DFT results

r2SCAN run on H_i point defect near the interface of a-ZrO2 on a-Al2O3, 5.8 Å from interface 2 in a-ZrO2, bonded to 1 O for q = +1 and to 2 Zr for q = -1 (remark: one site in one model; a metastable level in HSE06; the glass itself may hold the carrier; the H stays a proton, with its electrons on the stack's own atoms; the same calculation in HSE06 missed its lab check) finished: thermodynamic transition level ε(+1/0) relative to the valence band maximum of amorphous ZrO2 = 3.78 eV